Mg3TcN4 (P-1)
functional: r2SCAN
volumetric mass density: 4.67 g/cm3
cohesion energy: 4.49 eV atom⁻¹
density of states at the Fermi energy: 0.124 per eV per atom